Computed values

DD-PBE0 on HSE06 geometries gives a complex of aluminum-site yttrium and oxygen-site carbon in corundum (aluminium oxide) (charge -1, spin 1/2, about C1 symmetry, nucleus: Al with 5 O at 1.88 to 2.09 Å and 1 C at 1.96 Å, 1.96 Å from the atom with the most spin) (remark: the isotropic part lacks core polarization) an a_iso(²⁷Al) of -22.5 MHz and an axial part b of the aluminum-27 hyperfine interaction (A∥ = A_iso + 2b) of 2.29 MHz. DFT-r2SCAN gives a complex of a missing gallium atom and indium-site tungsten in monoclinic InGaZnO₄ (IGZO) [P2/m, No. 10] (cations ordered, In site, first shell of 6 O with mean distance 2.19 Å, m_tot = 1 μB at q = +1 and 0 μB at q = 0, metastable (not lowest-energy) state at q = +1) (remark: the same atoms are lower as another defect; such values missed their lab check) a relaxation energy in charge state +1, from the equilibrium geometry of charge state 0 of 0.44 eV, a HR factor, q = +1, starting at the q = 0 geometry of 11, an effective harmonic phonon energy of the q = +1 potential energy curve in the +1/0 configuration coordinate diagram of 24 meV, a relaxation energy in charge state 0, from the equilibrium geometry of charge state +1 of 0.49 eV, a HR factor, q = 0, starting at the q = +1 geometry of 13 and an effective harmonic phonon energy of the q = 0 potential energy curve in the +1/0 configuration coordinate diagram of 26 meV. r2SCAN+rVV10 gives the band of the O-H stretch of weakly hydrogen-bonded OH bonded to Si (the higher in wavenumber of 2 such; 2 modes per cell) at the reacting site before the step O-H* + SiMe3(NC4H8) → O-SiMe2(NC4H8)* + CH4 on alpha-cristobalite SiO₂ (101) surface carrying 4.9 × 10¹⁴ single silanols/cm² (simulation cell of 1.6 nm²) (remark: such values missed their lab check in r2SCAN+rVV10; rough for a hydrogen-bonded group) an anharmonicity-corrected wavenumber (Morse model) of 3582 1/cm. HSE06 on r2SCAN geometries gives an In atom (bonded to 6 O; 2.62 Å from the defect) at an O vacancy holding two H (charge +2; as one H on metal and a hydroxyl; the missing O was bonded to 3 In; nearest metals In at 2.0 Å, In at 2.1 Å, In at 2.3 Å, Zn at 3.4 Å and In at 3.6 Å) in amorphous In-Zn-O with In:Zn = 5:1 (remark: such values missed their lab check, which had only other elements; a learned potential made the glass) a ¹¹⁵In NMR quadrupolar coupling parameter C_Q of -267 MHz. r2SCAN on HSE06 geometries predicts that a complex of hafnium-site scandium and oxygen-site fluorine in HfZrO₄ (HZO) [Pc, No. 7] (polar orthorhombic phase, Hf and Zr in alternate (001) planes, charge -1, spin 1/2, on the O site with 2 Hf and 1 Zr at a mean 2.11 Å, about C1 symmetry, nucleus: O with 2 Hf at 2.03 to 2.16 Å and 1 Zr at 2.12 Å, 3.51 Å from the atom with the most spin) (remark: in a test radical the isotropic part was over 25% off the all-electron value) has an a_iso(¹⁷O) of -23.1 MHz and an anisotropic ¹⁷O hyperfine coupling constant b (A∥ = a + 2b) of -3.41 MHz. RPBE//rev-vdW-DF2 gives the reaction Ru(hfac)2(CO)2* → Ru(hfac)(CO)2* + hfac* on Ru(0001) (hfac: hexafluoroacetylacetonate) (remark: this method puts whole depositions too far uphill) a reaction energy E_rxn, non-interacting separate adsorbates of -1.43 eV. r2SCAN+rVV10//rev-vdW-DF2 gives AlF₂/Al-terminated Al₃Ta(110) with an C precoverage of 8.6 nm⁻² (A = 1.4 nm²) (remark: the same calculation in rev-vdW-DF2 missed its lab check on clean surfaces; the surface itself rearranges; the layer rearranges into a lower form than its reference; the layer has a lower arrangement that the search missed; may include a further rebuilding of the surface) an E_f [reference phases: Al(s), HF(g), H₂(g)] of -4.94 eV. harmonic transition-state theory on r2SCAN+rVV10//rev-vdW-DF2 gives the reaction HfH(cyclo[CCHCHCHCH])Cp(NH)Cl* → HfHCp(NH)Cl* + cyclo[CCHCHCHCH]* on Hf/N-terminated HfN(100) (remark: the same calculation in rev-vdW-DF2 missed its lab check on barriers; the saddle has no imaginary mode on a rigid slab) a base-10 logarithm of the forward reaction rate constant in s⁻¹ at 200 °C of -6.1, a base-10 logarithm of the forward reaction rate constant in s⁻¹ at 300 °C of -2.8, a base-10 logarithm of the forward reaction rate constant in s⁻¹ at 400 °C of -0.5 and a log10 of the site-normalized backward rate constant in s⁻¹ at unit coverages, 300 °C of 1.4. PBEsol ΔSCF on r2SCAN+rVV10 geometries gives a surface Hf atom (bonded to 4 O, and to 5 C of the adsorbate; 0.7 Å below the adsorbate-free surface's top heavy atom) beside intact adsorbed Ru(EtCp)2 on HfO₂(001) (monoclinic, clean surface) (coverage = 0.95/nm2) (remark: its lab check passed, but had no case like this; the surface is metastable, as it has a lower form; partly dissociated, with a bond stretched by over 18%; its calibration, in a metal, may not carry over; a bond of the surface opens; less sure for a transition metal in a compound) a Hf 4f7/2 BE (vs. E_vac of the adsorbate-free surface, one-point calibration to experiment) of 21.55 eV. DFT-r2SCAN predicts that a Ga atom (bonded to 5 O; 3.76 Å from the defect) at interstitial H (charge -1; as H on metal; nearest metals Ga at 1.6 Å, Ga at 2.1 Å, In at 2.9 Å, Ga at 3.0 Å and Ga at 3.0 Å) in amorphous In-Ga oxide (In:Ga = 1:5) (remark: not checked against measurements; a learned potential made the glass; usually not the lowest form at this charge; without the cell's charged background, about 0.2 eV higher per unit of positive charge; with the core hole its sign may differ) has an initial-state contribution to the Ga 1s binding energy shift from the average over Ga atoms in the defect-free film of -0.18 eV and an initial-state Ga 1s core-level shift (CLS) from the same atom's binding energy in the pristine structure of -0.17 eV. one-shot HSE06 on r2SCAN+rVV10 orbitals and geometries predicts that an unsupported 6-cation-layer (100) slab cleaved from ferroelectric o-ZrO₂ (Pca21) (polar axis: c, surface substitution: O by NH, 1 per face, cell area: 26 Å²) (remark: not checked against measurements; the bare film is only metastable) has a reaction energy relative to the bare film per O replaced by NH, with NH₃ consumed and H₂O released (negative if favorable) of 1.065 eV. ωB97M-V/SMD//B3LYP-D4 predicts that Si-O scission by OH⁻(aq) in Si(CH₂Cl)(CH₃)₂-OSiH₃ (silylated oxide/low-k cluster model) (explicit solvation by 3 further H2O, 1 mol dm⁻³ etchant, by an associative mechanism) (remark: this method missed its lab check; the change with temperature is unreliable) has a Gibbs free energy barrier at 80 °C (largest rise from the reactants or any preceding minimum) of 74.8 kJ mol⁻¹ and a log10 of the pseudo-first-order Eyring rate constant per bond in s⁻¹ at 80 °C and 1 mol/L etchant of 1.8. DFT-r2SCAN gives an O atom (bonded to 1 In and 3 Ga; 3.48 Å from the defect) at interstitial H (charge +1; as a hydroxyl; nearest metals Ga at 2.3 Å, Ga at 2.5 Å, Ga at 2.6 Å, In at 2.8 Å and In at 2.9 Å) in amorphous In-Ga-O with In:Ga = 1:2 (remark: such values missed their lab check; a learned potential made the glass) a ¹⁷O quadrupole coupling C_Q (eQV_zz/h) of -2.06 MHz and a quadrupolar asymmetry parameter η_Q of 0.63. B3LYP-D4/C-PCM with no outer waters gives aqueous [RuBr2(H2O)4]⁺ (octahedral, doublet) a shortest Ru–Br bond length of 2.461 angstrom, a d_max(Ru–Br) of 2.466 angstrom, a distance from Ru to the nearest coordinated water oxygen of 2.105 angstrom and a longest Ru–O(H2O) bond of 2.116 angstrom. DFT-PBEsol gives Sb migration by the interstitial mechanism in zinc-blende GaAs [F-43m] (path: the lowest for long-range travel, charge +1) (remark: a rival form or path lies close; the same calculation in r2SCAN missed its lab check) a ΔP_min, lowest principal value of the transition-state elastic dipole tensor less the orientational average of the ground-state one (P > 0 for expansion) of -6.6 eV, a middle principal value of the elastic dipole difference between the transition state and the orientational average of the ground state, positive for expansion of -1.5 eV and a ΔP_max, largest principal elastic dipole of the transition state after subtracting the orientation-averaged ground-state dipole (positive for dilatation of the crystal) of 3.6 eV. DFT-HSE06 predicts that a complex of oxygen-site fluorine and oxygen-site fluorine in cubic yttrium(III) oxide [Ia3̄, No. 206] (charge -1, spin 1/2, about C1 symmetry, nucleus: Y with 6 O at 2.25 to 2.37 Å, 3.67 Å from the atom with the most spin) (remark: hardly checked against measurements for such a metal; the orbital term is left out, and may be large; the isotropic part lacks core polarization) has a ⁸⁹Y hyperfine A-tensor eigenvalue of smallest magnitude of -15.9 MHz, an intermediate-magnitude principal value of the ⁸⁹Y hyperfine tensor of -16.8 MHz and a ⁸⁹Y HFC principal value (largest in magnitude) of -25.0 MHz. DD-PBE0 on r2SCAN geometries predicts that iridium interstitial in amorphous MgSiO₃ (charge state q = +2, electron chemical potential at midgap, average over the cells' most stable sites) (remark: not checked against measurements; a learned potential made the glass) has an insertion energy relative to an isolated Ir atom of -2.30 eV. DFT-r2SCAN gives a complex of interstitial oxygen and interstitial fluorine in diamond-cubic germanium (at the measured lattice, charge +1, Cs symmetry, local vibrational mode: the 2nd highest of 4) an isotopic shift in harmonic frequency when the defect's ¹⁶O is replaced by ¹⁸O of -19.4 1/cm. LAK on r2SCAN geometries predicts that an O atom (bonded to 1 In and 3 Zn; 3.86 Å from the defect) at an O vacancy holding one H (charge -1; as H on metal; the missing O was bonded to 1 In and 3 Zn; nearest metals Zn at 1.3 Å, In at 2.0 Å, Zn at 2.1 Å, Zn at 2.3 Å and Zn at 3.1 Å) in amorphous In-Zn-O with In:Zn = 1:3 (remark: such values missed their lab check; a learned potential made the glass; it may ionize in a larger cell; metals trap two of the electrons, and in HSE06 such forms are almost never as stable as charge +1) has a ¹⁷O quadrupole coupling C_Q (eQV_zz/h) of 2.80 MHz. CCSD(T) with measured sublimation enthalpies gives the reaction Rh(C2H4)2(acac)(g) + 7 NH3(g) → Rh(s) + 7 HCN(g) + 2 CO(g) + 29/2 H2(g) (acac: acetylacetonate) a reaction enthalpy at 298 K of 13.16 eV. r2SCAN with semicore states gives a Ga atom (bonded to 4 O at 1.82 to 2.00 Å) in amorphous In-Ga-O with In:Ga = 2:1 (quenched structure 6, no defects) (remark: such values missed their lab check; a learned potential made the glass) a ⁷¹Ga quadrupolar coupling constant C_Q of -35.0 MHz. r2SCAN on r2SCAN+rVV10 geometries gives a surface Cu atom (bonded to 9 Cu, and to Ta of the adsorbate; 0.1 Å above the adsorbate-free surface's top heavy atom) beside the adsorbed product of the step Ta(NMe2)5 → Ta(NMe2)4* + NMe2* on pristine Cu(111) (coverage = 1.14/nm2) (remark: the product may have lower forms) an atoms-in-molecules (AIM) charge on Cu in the ground state of -0.17 e and a Bader charge on Cu in the core-hole state, including the charge of the hole of 0.28 e. ωB97M-V/SMD//B3LYP-D4 with no outer waters gives the aqueous conversion of [Cr(C2H8N2)(OH)(H2O)3]²⁺ (octahedral, quartet, ligand bound by 2 amine N) to [Cr(C2H9N2)(OH)2(H2O)3]²⁺ (octahedral, quartet, ligand bound by 1 amine N, protonated at amine N) (balanced by liquid water; ligand, in any protonation state: ethylenediamine) (remark: not checked against measurements) a ΔG° at 25 °C of 30.0 kJ mol⁻¹. r2SCAN on r2SCAN+rVV10 geometries predicts that an O atom (in C5MoO5; bonded to C; O-C 1.13 Å) of reacted Mo(CO)6 (split into C5MoO5 (on Pt) and CO (on Pt)) on pristine Pt(111) (coverage = 0.94/nm2) (remark: other products may be lower) has an atoms-in-molecules (AIM) charge on O in the ground state of -1.08 e.